Calculated properties

GGA-PBEsol run on ZnSiN2 (R-3m, no. 166), +2.4% [0001] uniaxial strain, lateral dimensions fixed finished: mean distance to the nearest neighbour = 1.999 Å, shortest distance from Si to its first shell of neighbours = 1.922 Å, longest distance from Si to its first shell of neighbours = 1.922 Å
r²SCAN run on RbSnAs (R3m, no. 160), cell parameters taken from KSnAs finished: mean distance to the nearest neighbour = 2.947 Å, mean distance from the Rb site to its 14 nearest neighbours = 3.834 Å
r²SCAN run on ZrTaC (R3m, no. 160), cell parameters taken from TiTaC finished: mean distance to the nearest neighbour = 2.147 Å, mean distance from the Zr site to its 3 nearest neighbours = 2.220 Å
r²SCAN run on TaNbBi2 (Pmm2, no. 25), +2% biaxial (010) strain at constant perpendicular cell length finished: mean distance to the nearest neighbour = 2.905 Å, shortest distance from Nb to its first shell of neighbours = 2.911 Å, longest distance from Nb to its first shell of neighbours = 2.917 Å
r²SCAN run on PbSnO3 (R-3, no. 148), cell parameters taken from CdSnO3 finished: mean distance to the nearest neighbour = 2.097 Å, mean distance from the Pb site to its 6 nearest neighbours = 2.454 Å
HSE run on RbCu2VS4 (Ama2), +2.25% shear strain between [100] and [010] finished: mean distance to the nearest neighbour = 2.354 Å, shortest distance from Rb to its first shell of neighbours = 3.447 Å
r²SCAN run on Mo2AsP (Imm2, no. 44), cell parameters taken from Ta2AsP finished: mean distance to the nearest neighbour = 2.540 Å, mean distance from the Mo site to its 6 nearest neighbours = 2.574 Å
r²SCAN run on SrSnO3 (Imma, no. 74), applied [010]–[100] shear of +1.5% finished: mean distance to the nearest neighbour = 2.144 Å, shortest distance from Sr to its first shell of neighbours = 2.502 Å, longest distance from Sr to its first shell of neighbours = 2.666 Å
r2SCAN+rVV10 run on Cd3Zn3Te5Se (Cm, no. 8), cell parameters taken from Pb3Zn3Te5Se finished: mean distance to the nearest neighbour = 2.580 Å, mean distance from the Cd site to its 4 nearest neighbours = 2.921 Å
r²SCAN run on LaCo3Pd2 (Cmmm, no. 65), -3% [010] uniaxial strain, lateral dimensions fixed finished: mean distance to the nearest neighbour = 2.512 Å, shortest distance from Co to its first shell of neighbours = 2.338 Å, longest distance from Co to its first shell of neighbours = 2.630 Å
r²SCAN run on MgPbP2 (I-42d), on the lattice of MgGeP2 finished: mean distance to the nearest neighbour = 2.406 Å, mean distance from the Pb site to its 4 nearest neighbours = 2.479 Å
r²SCAN run on Sb4O7 (P-1), on the lattice of Bi4O7 finished: mean distance to the nearest neighbour = 1.999 Å, mean distance from the Sb site to its first shell of neighbours = 2.239 Å
HSE run on RaAuSF (P4/nmm), on the lattice of RaAgSF finished: mean distance to the nearest neighbour = 2.710 Å, mean distance from the Au site to its 4 nearest neighbours = 2.694 Å
r²SCAN run on NbCoMo4 (Cmm2, no. 35), +2.4% biaxial (001) strain at constant perpendicular cell length finished: mean distance to the nearest neighbour = 2.632 Å, shortest distance from Co to its first shell of neighbours = 2.496 Å, longest distance from Co to its first shell of neighbours = 2.908 Å
r2SCAN+D3(BJ) run on 1T-VTe2, applied [1-100]–[11-20] shear of +6.75% finished: mean distance to the nearest neighbour = 2.675 Å, shortest distance from V to its first shell of neighbours = 2.675 Å, longest distance from V to its first shell of neighbours = 2.741 Å
HSE run on CdSnSSe (P-6m2, no. 187), cell parameters taken from CdPbSSe finished: mean distance to the nearest neighbour = 2.888 Å, mean distance from the Sn site to its 6 nearest neighbours = 2.997 Å
r²SCAN run on NbCr2 (Fd-3m, no. 227), cell parameters taken from VCr2 finished: mean distance to the nearest neighbour = 2.492 Å, mean distance from the Nb site to its 16 nearest neighbours = 2.794 Å
GGA-PBEsol run on Ca2MgCo2 (Immm, no. 71), cell parameters taken from Ca2MgRh2 finished: mean distance to the nearest neighbour = 2.620 Å, mean distance from the Co site to its 3 nearest neighbours = 2.573 Å
r²SCAN run on RbMgCsF4 (I4mm), on the lattice of RbMgTlF4 finished: mean distance to the nearest neighbour = 2.234 Å, mean distance from the Cs site to its 9 nearest neighbours = 2.926 Å
r²SCAN run on Na2SrSnBr6 (R3), on the lattice of Na2CaSnBr6 finished: mean distance to the nearest neighbour = 2.893 Å, mean distance from the Sr site to its 6 nearest neighbours = 3.038 Å
GGA-PBEsol run on hcp Co (P63/mmc, no. 194), +2% [1-100] uniaxial strain, lateral dimensions fixed finished: mean distance to the nearest neighbour = 2.445 Å, shortest distance from Co to its first shell of neighbours = 2.445 Å, longest distance from Co to its first shell of neighbours = 2.495 Å
r²SCAN run on W2GaC (R3m), +2.4% biaxial strain in the (0001) plane, other dimensions held finished: mean distance to the nearest neighbour = 2.301 Å, shortest distance from Ga to its first shell of neighbours = 2.781 Å, longest distance from Ga to its first shell of neighbours = 3.067 Å
r²SCAN run on AuSn (P21/m, no. 11) (remark: doubtful: two programs disagree under PBEsol) finished: mean distance to the nearest neighbour = 2.785 Å, lattice constant c = 5.555 Å, shortest distance from Au to another atom = 2.785 Å
r²SCAN run on Al3N2P (I-4m2, no. 119), cell parameters taken from Ga3N2P finished: mean distance to the nearest neighbour = 2.040 Å, mean distance from the Al site to its 4 nearest neighbours = 2.095 Å
r²SCAN run on Mg3Be3Se4Te2 (P3m1, no. 156), cell parameters taken from Cd3Be3Se4Te2 finished: mean distance to the nearest neighbour = 2.424 Å, mean distance from the Mg site to its 4 nearest neighbours = 2.624 Å
r²SCAN run on LiYSeTe (P3m1, no. 156), cell parameters taken from LiScSeTe finished: mean distance to the nearest neighbour = 2.568 Å, mean distance from the Y site to its 6 nearest neighbours = 2.918 Å
HSE run on AgCuCdSiTe4 (I-4, no. 82), +2% biaxial (110) strain at constant perpendicular cell length finished: mean distance to the nearest neighbour = 2.642 Å, shortest distance from Te to its first shell of neighbours = 2.556 Å, longest distance from Te to its first shell of neighbours = 2.922 Å
HSE run on Mg2Sn3S3Se2 (R-3m, no. 166), cell parameters taken from Mg2Pb3S3Se2 finished: mean distance to the nearest neighbour = 2.827 Å, mean distance from the Sn site to its 6 nearest neighbours = 2.970 Å
r²SCAN run on Ag2MnSnSe4 (I-42m, no. 121), cell parameters taken from Ag2CdSnSe4 finished: mean distance to the nearest neighbour = 2.609 Å, mean distance from the Mn site to its 4 nearest neighbours = 2.593 Å
HSE06+D3 run on Hf2S3Se (Pm, no. 6), -2.25% biaxial (100) strain at constant perpendicular cell length finished: mean distance to the nearest neighbour = 2.532 Å, shortest distance from Hf to its first shell of neighbours = 2.508 Å, longest distance from Hf to its first shell of neighbours = 2.640 Å
r²SCAN run on α-Zn2V2O7, applied [010]–[100] shear of +1.5% finished: mean distance to the nearest neighbour = 1.741 Å, shortest distance from Zn to its first shell of neighbours = 1.938 Å, longest distance from Zn to its first shell of neighbours = 2.096 Å
r²SCAN run on Y4NbV3Si4 (I-42m, no. 121), cell parameters taken from Sc4NbV3Si4 finished: mean distance to the nearest neighbour = 2.596 Å, mean distance from the Y site to its 5 nearest neighbours = 2.842 Å